cobalt-doped HfO$_2$ in the polar Pca2_1 phase, Co on 6.25% of cation sites with compensating V_O on 3.12% of O sites, fully relaxed, one Hf$_{30}$Co$_2$O$_{62}$ special quasirandom structure (SQS), single-domain, x_1 along the long axis and x_3 along P, with P referenced to fluorite by DFT-PBEsol (remark: not checked against measurements) -> C44 78 GPa, C55 74 GPa, C66 110 GPa
calcium-doped HfO$_2$ in the polar Pca2_1 phase, Ca on 3.12% of cation sites with compensating V_O on 1.56% of O sites, one Hf$_{31}$CaO$_{63}$ quasi-random supercell as a single-domain (111) film, equibiaxial strain of +2%, Voigt axes set with 1 on the long axis and 3 on the polarization vector counted from the fluorite structure by DFT (LDA) (remark: not checked against measurements) -> C44 82 GPa, C55 76 GPa, C66 112 GPa
polar o-HfO$_2$ with 6.25% of the cations replaced by Si, one Hf$_{30}$Si$_2$O$_{64}$ quasi-random supercell as a single-domain (111) film, equibiaxial strain of +2%, Voigt axes set with 1 on the long axis and 3 on the polarization vector counted from the fluorite structure by DFT (LDA) (remark: not checked against measurements) -> C44 82 GPa, C55 10 GPa, C66 89 GPa
polar orthorhombic (Pca21) Hf0.75Zr0.25O2 with Sr on 3.12% of the cation sites and compensating vacancies on 1.56% of the O sites, stress-free, one quasi-random Hf23Zr8SrO63 cell, single domain, axis 1 the long one and 3 along the polarization as counted from fluorite by DFT-PBEsol (remark: not checked against measurements) -> C44 85 GPa, C55 82 GPa, C66 117 GPa
iron-doped HfO$_2$ in the polar Pca2_1 phase, Fe on 6.25% of cation sites with compensating V_O on 1.56% of O sites, fully relaxed, one Hf$_{30}$Fe$_2$O$_{63}$ special quasirandom structure (SQS), single-domain, x_1 along the long axis and x_3 along P, with P referenced to fluorite by DFT (r2SCAN) (remark: not checked against measurements) -> C44 84 GPa, C55 75 GPa, C66 119 GPa
polar orthorhombic (Pca21) ZrO2 with In on 12.5% of the cation sites and Ta on 12.5% of the cation sites, stress-free, one quasi-random Zr24In4Ta4O64 cell, single domain, axis 1 the long one and 3 along the polarization as counted from fluorite by DFT-PBEsol (remark: not checked against measurements) -> C44 78 GPa, C55 75 GPa, C66 111 GPa
polar o-ZrO$_2$ with 6.25% of the cations replaced by Si, one Zr$_{30}$Si$_2$O$_{64}$ quasi-random supercell as a single-domain (111) film, equibiaxial strain of +1%, Voigt axes set with 1 on the long axis and 3 on the polarization vector counted from the fluorite structure by DFT (LDA) (remark: not checked against measurements) -> C44 74 GPa, C55 -3 GPa, C66 86 GPa
La,Ce-codoped polar orthorhombic (Pca2_1) ZrO$_2$ with La on 12.5% and Ce on 6.25% of the cation sites and compensating vacancies on 3.12% of the O sites, fully relaxed, one Zr$_{26}$La$_4$Ce$_2$O$_{62}$ special quasirandom structure (SQS), single-domain, x_1 along the long axis and x_3 along P, with P referenced to fluorite by DFT (LDA) (remark: not checked against measurements; the polar phase is strongly distorted) -> C44 68 GPa, C55 62 GPa, C66 81 GPa
Pca2_1 ZrO$_2$:Sc with 6.25% Sc on the cation sublattice and 1.56% compensating plus 3.12% uncompensated V_O on the O sublattice, fully relaxed, one Zr$_{30}$Sc$_2$O$_{61}$ special quasirandom structure (SQS), single-domain, x_1 along the long axis and x_3 along P, with P referenced to fluorite by DFT-PBEsol (remark: not checked against measurements) -> C44 73 GPa, C55 76 GPa, C66 104 GPa
polar orthorhombic (Pca21) HfO2 with Ce on 6.25% of the cation sites, (111) film at -2% biaxial strain, one quasi-random Hf30Ce2O64 cell, single domain, axis 1 the long one and 3 along the polarization as counted from fluorite by DFT (LDA) (remark: not checked against measurements) -> C44 95 GPa, C55 102 GPa, C66 143 GPa
lanthanum-doped HfO$_2$ in the polar Pca2_1 phase, La on 6.25% of cation sites with compensating V_O on 1.56% of O sites, one Hf$_{30}$La$_2$O$_{63}$ quasi-random supercell as a single-domain (001) film, equibiaxial strain of +3%, Voigt axes set with 1 on the long axis and 3 on the polarization vector counted from the fluorite structure by DFT-PBEsol (remark: not checked against measurements) -> C44 74 GPa, C55 24 GPa, C66 74 GPa
polar orthorhombic (Pca21) ZrO2 with S on 6.25% of the anion sites, zero external stress, Zr$_{32}$O$_{60}$S$_4$ periodic cell, one domain, index 1 for the long axis and 3 for the polar axis, pointing along P relative to fluorite by DFT-PBEsol (remark: not checked against measurements) -> C44 46 GPa, C55 83 GPa, C66 110 GPa